DFT results

Compound  Symmetry  System  Theory  Result
AlNbO$_6$Pb$_2$  #38  -  DFT (r2SCAN)  volume 12.3 Å³/atom
Ag$_2$O$_4$SiZn  #7  +1% equibiaxial strain in (010)  DFT-PBEsol  calculated band gap 0.56 eV
Pb$_3$Se$_4$Sn  #12  -  LAK  calculated smallest direct gap 0.627 eV
AlBiSe  Pnma  -  DFT-PBEsol  volume 27.2 Å³/atom